r2SCAN meta-GGA run on Pd6Ag2B (P-3m1) finished: bulk elastic modulus = 154 GPa
r2SCAN+rVV10 run on Mn2MoCl7 (C2) finished: maximum magnetic moment on an individual atom = 4.41 Bohr magnetons, magnetization = 0.36 T, magnetic energy difference ΔE = E_other − EFM (lowest-energy other order) = -41 meV per magnetic atom
r2SCAN+rVV10 run on LaGdI5Br (P1) finished: volume = 44.1 Å^3/atom
r2SCAN meta-GGA run on CsPd3Bi5 (P6mm) finished: E_form = -0.32 eV per atom